DFT results

Formula	Case	Method	Remark	Result
a-InGaZnO (In:Ga:Zn = 3:1:2)	O atom (bonded to 1 In, 1 Ga and 1 Zn; to 2 In, 1 Ga and 1 Zn without the defect; 2.81 Å from the defect) at an O vacancy (charge 0; the missing O was bonded to 1 In, 2 Ga and 1 Zn; nearest metals In at 1.7 Å, Ga at 2.0 Å, Zn at 2.1 Å, Ga at 2.2 Å and In at 3.7 Å)	LAK on r²SCAN geometries	such values missed their lab check; a learned potential made the glass; it may ionize in a larger cell	NQCC C_Q for ¹⁷O 3.68 MHz
one Cr atom on a perfect, vacancy-free 1T-SnS₂ ML sheet (freestanding)	-	rev-vdW-DF2 on r²SCAN+rVV10 geometries	not checked against measurements; assumes that the spin changes freely	penetration barrier through the sheet from the landing site 2.41 eV
amorphous WO3 with 4.1 OH per nm² (a model of tungsten's native oxide)	reaction Hf(NMe2)4 → HfC8H24N4(H2)* (in which the surface's O-H bond parts, with what it took from the surface in brackets; Hf(NMe2)4 = tetrakis(dimethylamido)hafnium) at a full inhibitor layer of trimethoxy(propyl)silane (bound by Si(nPr)(OMe)3 + H* → SiC5H13O2* + CH4O; 2.0 per nm²), less one molecule per cell,, 1.46 nm² cell	optB88-vdW//r²SCAN+rVV10	not checked against measurements; from a constrained structure, not a true saddle; one patch of a glass that a learned potential made	TS energy relative to separated reactants 2.62 eV; activation barrier from the adsorbed state 4.03 eV
hydroxyl-terminated α-Al₂O₃(0001), 15.3 bridging OH per nm²	reaction O-H* + Hf(OMe)4 → O-Hf(OMe)3* + MeOH (first ligand exchange), periodic surface cell, 1.37 nm²	r²SCAN+rVV10	-	zero-point correction to E_a from the adsorbed state -0.09 eV; ZPE contribution to the saddle-point energy relative to the separated reactants -0.06 eV; zero-point vibrational energy (ZPVE) correction to the adsorption energy of the reactant before it reacts 0.04 eV; zero-point correction to ΔE_rxn, from the separated reactants to the separated products -0.03 eV
a free-standing (011) film of 4 cation layers cut from polar orthorhombic (Pca21) HfO2	polar axis c, with 1 × (F⁻ added on the positive face and O replaced by F on the negative face) per 37 Å² cell	HSE06 on r²SCAN+rVV10 geometries	this method missed its lab check; the k-mesh can miss a band edge	ionization energy (IE) from the bulk VBM at the face with positive polarization charge 9.46 eV; ionisation potential from the bulk valence band maximum at the negatively polarised face 7.46 eV
electron-attachment-induced cleavage of vapor-phase TiF₃(NH₂) into neutral TiF₂(NH₂) and the atomic fluorine anion	-	CCSD(T)//ωB97X-D3(BJ)	not checked against measurements	0 K thermochemical limit for the reaction 2.49 eV
HCl* dissociation into Cl* and H* on O-covered Mo(110) (10.7 O atoms nm⁻²)	cell cross-section 1.12 nm^2	harmonic transition-state theory on r²SCAN+rVV10//rev-vdW-DF2	the same calculation in rev-vdW-DF2 missed its lab check on clean surfaces' barriers; the layer rearranges into a lower form than its reference; the layer has a lower arrangement that the search missed; the saddle is mainly another motion than the bond's breaking	log10(k_rev/s⁻¹) at 300 °C, per site at unit coverages -4.9
substitutional Cu on the Ta site in amorphous Ta₅₀N₃₂O₁₈	averaged over sites	RPBE on r²SCAN geometries	not checked against measurements; a learned potential made the glass; sites were chosen for an easy hop of the host's atom	binding energy with an adjacent tantalum vacancy, positive when binding is favorable -0.33 eV
two-atom system of uncharged Co and Os in free space	lowest-lying state found, classical elastic scattering, repulsive part of the interaction, vs. relative kinetic energy	scalar-relativistic CCSD(T)	not checked against measurements; less sure, as one determinant describes the pair poorly	transport cross section at 100 eV 3.99 Å²
near-surface diffusion of H away from the bulk in Co/Si-terminated CoSi(100)	H_sub → H_ads between lowest-energy sites, starting depth ≤ 2.15 Å, weakest-bound of 8 adatoms per cell (10.3 nm⁻²), the rest coadsorbed	rev-vdW-DF2	not checked against measurements; metastable, as a structure with two adatoms bonded lies lower; rough, as the saddle is mainly a motion of other atoms	zero-point energy correction to the barrier -0.07 eV; rate prefactor ν at 300 °C 1.1e+13 s⁻¹
host In-O bond close to the interface of an amorphous Al₂O₃ film on amorphous InGaZnO₄	3.3 Å into the amorphous InGaZnO4 from interface 2, total charge 0, reaction: In-O + NH3 → In-NH2 + H-O	RPBE	one path at one site in one model; not checked against measurements	energy of the reaction-path starting point relative to the neutral site and NH₃ at infinite separation 1.26 eV; transition-state energy relative to the isolated neutral site and gas-phase NH₃ 2.28 eV; FS energy referenced to the separated reactants, neutral site and gas-phase NH₃ 1.74 eV
amorphous Si3N4 with 4.3 NH2 and 4.3 NH per nm²	reaction NH2* + BuSH → SBu* + NH3 (BuSH = butanethiol), 1.16 nm² cell	rev-vdW-DF2//r²SCAN+rVV10	r2SCAN+rVV10 missed its lab check on barriers; its edge-sharing tetrahedra may be unusually reactive; one patch of a glass that a learned potential made; the slab has a lower form	activation barrier from the adsorbed state 0.96 eV; TS energy relative to separated reactants 0.25 eV
the aqueous cleavage of the Sc-O bond of Sc(OH)2(H2O)-OSc(OH)2(H2O) (a cluster model of Sc2O3) by H2O2 (keeping its O-O bond)	3 further explicit waters, etchant at 1 mol/L, a path on which the metal first binds the new group	ωB97M-V/SMD//B3LYP-D4	this method missed its lab check; includes the metal's uptake of water; the metal may hold too few waters; forms with a further bridge, which can be much lower, were left out	relative Gibbs energy of the pre-reactive complex (25 °C, separated reactants as zero) -61.3 kJ mol⁻¹; G_rel of the 1st TS (forming Sc–O bond, 25 °C, zero at separated reactants) -38.7 kJ mol⁻¹; G_rel of the 1st intermediate (intact bond, new metal-bound group other than H2O, T = 25 °C, referenced to separated reactants) -64.0 kJ mol⁻¹; Gibbs energy ΔG of transition state 2 (transfer of hydrogen) relative to the infinitely separated reactants at 25 °C -57.0 kJ mol⁻¹; G_rel of intermediate 2 after coordination of a new non-water ligand to the metal and before bond cleavage (25 °C, reference: separated reactants) -82.2 kJ mol⁻¹; relative Gibbs energy of TS3 (Sc-O scission, 25 °C, separated reactants = 0) -33.3 kJ mol⁻¹
HO₂⁻ binding to [Al(H₂O)₆]³⁺ in water (giving [Al(HO₂)(H₂O)₅]²⁺ + H₂O)	ligand, in any protonation state: peroxide	PBE0-D3(BJ)/SMD//B3LYP-D4 with 12 explicit outer waters	the same calculation in ωB97M-V/SMD missed its lab check; the method's mean absolute error on like measurements is 2.2 log units	common logarithm of the equilibrium binding constant at 25 °C 6.3
a-InGaZnO₄	Ga atom (bonded to 4 O; 3.43 Å from the defect) at an O vacancy (charge +2; the missing O was bonded to 1 In, 1 Ga and 2 Zn; nearest metals Zn at 1.9 Å, Ga at 2.4 Å, Zn at 2.5 Å, In at 2.6 Å and Ga at 3.4 Å)	DFT (r2SCAN)	such values missed their lab check; a learned potential made the glass; includes a lasting rearrangement of the glass	⁷¹Ga quadrupole coupling C_Q (eQV_zz/h) -16.5 MHz; asymmetry η_Q of the quadrupole coupling tensor 0.51
CHCNH(ads) → CNH(ads) + CH(ads) on Rh(111)	-	RPBE//rev-vdW-DF2	not checked against measurements	energy of reaction with all species adsorbed separately -0.62 eV